Calculated properties

With scalar-relativistic r2SCAN, we obtain for the isolated neutral N–Au diatomic system (lowest state found, E(AB) − E(A) − E(B)) (remark: not checked against measurements) an interaction energy at a separation of 0.5 Å of 856.9 eV, an interaction energy at a separation of 0.6 Å of 471.6 eV, an interaction energy at a separation of 0.7 Å of 264.4 eV, an interaction energy at a separation of 0.8 Å of 151.9 eV, an interaction energy at a separation of 0.9 Å of 89.06 eV and an interaction energy at a separation of 1 Å of 52.44 eV.
Calculations on the isolated neutral K–Ca diatomic system (lowest state found, E(AB) − E(A) − E(B)) with scalar-relativistic r2SCAN (remark: not checked against measurements) yield an interaction energy at a separation of 1.8 Å of 7.490 eV, an interaction energy at a separation of 2 Å of 4.328 eV, an interaction energy at a separation of 2.2 Å of 2.669 eV, an interaction energy at a separation of 2.4 Å of 1.743 eV, an interaction energy at a separation of 2.6 Å of 1.158 eV and an interaction energy at a separation of 2.8 Å of 0.761 eV.
Calculations on the isolated neutral Fe–Cu diatomic system (lowest state found, E(AB) − E(A) − E(B)) with scalar-relativistic LDA (remark: not checked against measurements) yield an interaction energy at a separation of 0.25 Å of 8032.1 eV, an interaction energy at a separation of 0.3 Å of 5190.6 eV, an interaction energy at a separation of 0.35 Å of 3543.0 eV, an interaction energy at a separation of 0.4 Å of 2473.5 eV, an interaction energy at a separation of 0.45 Å of 1692.6 eV and an interaction energy at a separation of 0.5 Å of 1180.5 eV.
With scalar-relativistic PBE0, we obtain for an isolated pair of neutral Ar and La atoms (lowest electronic state found, relative to the separate atoms) (remark: not checked against measurements) an interaction energy at a separation of 0.25 Å of 10369.0 eV, an interaction energy at a separation of 0.3 Å of 6733.0 eV, an interaction energy at a separation of 0.35 Å of 4535.1 eV, an interaction energy at a separation of 0.4 Å of 3188.1 eV, an interaction energy at a separation of 0.45 Å of 2323.1 eV and an interaction energy at a separation of 0.5 Å of 1733.0 eV.
With scalar-relativistic CCSD(T), we obtain for the isolated neutral Ca–Rb diatomic system (lowest state found, E(AB) − E(A) − E(B)) (remark: not checked against measurements) an interaction energy at a separation of 2.6 Å of 2.122 eV, an interaction energy at a separation of 2.8 Å of 1.475 eV, an interaction energy at a separation of 3 Å of 0.978 eV, an interaction energy at a separation of 3.25 Å of 0.527 eV, an interaction energy at a separation of 3.5 Å of 0.232 eV and an interaction energy at a separation of 3.75 Å of 0.057 eV.
Calculations on the isolated neutral Te–Cs diatomic system (lowest state found, E(AB) − E(A) − E(B)) with scalar-relativistic PBE0 (remark: not checked against measurements) yield an interaction energy at a separation of 0.35 Å of 10175.5 eV, an interaction energy at a separation of 0.4 Å of 7120.2 eV, an interaction energy at a separation of 0.45 Å of 5107.9 eV, an interaction energy at a separation of 0.5 Å of 3763.1 eV, an interaction energy at a separation of 0.6 Å of 2089.7 eV and an interaction energy at a separation of 0.7 Å of 1256.3 eV.
With scalar-relativistic r2SCAN, we obtain for the isolated neutral Nb–Pd diatomic system (lowest state found, E(AB) − E(A) − E(B)) (remark: not checked against measurements) an interaction energy at a separation of 0.3 Å of 11101.2 eV, an interaction energy at a separation of 0.35 Å of 7610.8 eV, an interaction energy at a separation of 0.4 Å of 5306.1 eV, an interaction energy at a separation of 0.45 Å of 3739.7 eV, an interaction energy at a separation of 0.5 Å of 2723.8 eV and an interaction energy at a separation of 0.6 Å of 1552.7 eV.
Calculations on the isolated neutral K–Ni diatomic system (lowest state found, E(AB) − E(A) − E(B)) with scalar-relativistic MP2 (remark: not checked against measurements) yield an interaction energy at a separation of 0.2 Å of 9999.6 eV, an interaction energy at a separation of 0.25 Å of 6197.5 eV, an interaction energy at a separation of 0.3 Å of 3983.1 eV, an interaction energy at a separation of 0.35 Å of 2670.9 eV, an interaction energy at a separation of 0.4 Å of 1871.6 eV and an interaction energy at a separation of 0.45 Å of 1364.0 eV.
Calculations on the isolated neutral Al–Ar diatomic system (lowest state found, E(AB) − E(A) − E(B)) with scalar-relativistic ωB97M-V (remark: not checked against measurements) yield an interaction energy at a separation of 0.125 Å of 11710.2 eV, an interaction energy at a separation of 0.15 Å of 8560.6 eV, an interaction energy at a separation of 0.2 Å of 4958.2 eV, an interaction energy at a separation of 0.25 Å of 3117.9 eV, an interaction energy at a separation of 0.3 Å of 2108.8 eV and an interaction energy at a separation of 0.35 Å of 1520.6 eV.
With scalar-relativistic Hartree-Fock, we obtain for the isolated neutral Al–Fe diatomic system (lowest state found, E(AB) − E(A) − E(B)) (remark: not checked against measurements) an interaction energy at a separation of 0.15 Å of 11434.3 eV, an interaction energy at a separation of 0.2 Å of 6533.3 eV, an interaction energy at a separation of 0.25 Å of 4161.6 eV, an interaction energy at a separation of 0.3 Å of 2767.3 eV, an interaction energy at a separation of 0.35 Å of 1863.5 eV and an interaction energy at a separation of 0.4 Å of 1296.1 eV.
With scalar-relativistic LDA, we obtain for the isolated neutral Cd–Au diatomic system (lowest state found, E(AB) − E(A) − E(B)) (remark: not checked against measurements) an interaction energy at a separation of 1.5 Å of 34.54 eV, an interaction energy at a separation of 1.6 Å of 21.56 eV, an interaction energy at a separation of 1.8 Å of 7.486 eV, an interaction energy at a separation of 2 Å of 1.591 eV, an interaction energy at a separation of 2.2 Å of -0.698 eV and an interaction energy at a separation of 2.4 Å of -1.419 eV.
Calculations on the isolated neutral Sr–Lu diatomic system (lowest state found, E(AB) − E(A) − E(B)) with scalar-relativistic ωB97M-V (remark: not checked against measurements) yield an interaction energy at a separation of 0.8 Å of 559.5 eV, an interaction energy at a separation of 0.9 Å of 348.4 eV, an interaction energy at a separation of 1 Å of 222.3 eV, an interaction energy at a separation of 1.1 Å of 145.0 eV, an interaction energy at a separation of 1.2 Å of 96.33 eV and an interaction energy at a separation of 1.3 Å of 65.25 eV.